Calculations on the reaction N2H4* → 2 NH2* on Ru(10-15) precovered with 0.6 cymene per nm² (1.69 nm² cell, cymene: p-cymene) with harmonic transition-state theory on r2SCAN+rVV10//rev-vdW-DF2 (remark: the same calculation in rev-vdW-DF2 missed its lab check on clean surfaces' barriers; the search may have missed a lower arrangement of the layer; any barrier to entering the layer is left out) yield a log10 of the reaction probability per collision from the gas (300 °C, if the layer doesn't block it) of 0.0.

With harmonic transition-state theory on rev-vdW-DF2, we obtain for the reaction MoOF4* → MoF4* + O* on Mo(110) precovered with 7.1 CH3 per nm² (1.12 nm² cell) (remark: this method missed its lab check on clean surfaces' barriers; the layer rearranges into a higher form than its reference, and a lower one may exist; any barrier to entering the layer is left out; may be too fast, as any rise to the separated fragments isn't counted) a log10 of the reaction probability per collision from the gas (300 °C, if the layer doesn't block it) of 0.0.